Computed values

The band of the antisymmetric Hf-O stretch of OH bonded to Hf (one mode per cell) at the reacting site before the step Hf-O-H* + Zr(NMe2)4 → Hf-O-Zr(NMe2)3* + HNMe2 (earlier: HfCl4 binds at O-H and loses Cl as HCl, then H2O replaces the grafted group's Cl with OH, releasing HCl (three times)) on hydroxylated (101) face of α-cristobalite SiO2 with 4.9 OH nm⁻² present as single silanols (1.6 nm² surface cell) was studied in r2SCAN+rVV10 (remark: such values missed their lab check in r2SCAN+rVV10; less sure, as it couples to atoms that were held), where its band position (harmonic approximation) equals 552 cm-1 and its harmonic wavenumber ν̃ of the deuterated analogue (D instead of H) equals 535 cm-1. The band of the skeletal bend at C bonded to two C and O (mixed with the rock of CH3 bonded to C; the 3rd highest in wavenumber of 4 such; 2 modes per cell) at the reacting site after the step Si-H* + Ir(acac)3 → Si-Ir(acac)2* + Hacac on Si(100)-(2×1):H with one H bonded to each Si of every dimer (1.2 nm² surface cell) was studied in r2SCAN+rVV10 (remark: the product may have lower forms), where its intensity-weighted band center in the harmonic approximation equals 553 cm-1 and its harmonic wavenumber ν̃ of the deuterated analogue (D instead of H) equals 492 cm-1. Within DFT (PBEsol), the band of the Si-N stretch of NH2 bonded to Si (the higher in wavenumber of 2 such; 2 modes per cell) at the reacting site after the step N-H* + Hf(NMe2)4 → N-Hf(NMe2)3* + HNMe2 on (0001)-oriented β-Si3N4 with 6.0 NH2 and 6.0 NH surface species per nm² (1.5 nm² surface cell) (remark: such values missed their lab check in r2SCAN+rVV10; the product may have lower forms) is found to have an intensity-weighted band center in the harmonic approximation of 846 cm-1. The band of the O-H stretch of OH bonded to two Al (the higher in wavenumber of 2 such; 3 modes per cell) at the reacting site before the step O-H* + Si(nPr)Cl3 → O-Si(nPr)Cl2* + HCl on hydroxylated α-Al2O3(0001), with 15.3 bridging OH per nm² (1.4 nm² cell) was studied in DFT (PBEsol) (remark: such values missed their lab check in r2SCAN+rVV10), where its intensity-weighted band center in the harmonic approximation equals 3757 cm-1. Within HSE06 at r2SCAN's lattice, the F-C pair (FC–CSi) in 4H-SiC (4H polytype, charge +2, Cs symmetry, local vibrational mode: the 2nd highest of 3, mostly of atoms other than the defect's C and F, in a phonon gap) (remark: its lab check passed, but had no case like this) is found to have a harmonic wavenumber ν̃ of 697 cm-1. Within PBEsol at r2SCAN's lattice, the H-Ti pair (H_i–Ti_Hf) in HfO2 [Pca21, no. 29] (charge 0, C1 symmetry, local vibrational mode: the 2nd highest of 3, a bend or wag of H across its bond to O) is found to have a harmonic wavenumber ν̃ of 845 cm-1. The F-P pair (F_i–P_N) in wurtzite GaN [P63mc, no. 186] (charge -1, Cs symmetry, local vibrational mode: the highest of 9, mostly of atoms other than the defect's F) was studied in HSE06 at r2SCAN's lattice (remark: the structure may be metastable in r2SCAN), where its harmonic wavenumber ν̃ equals 810 cm-1.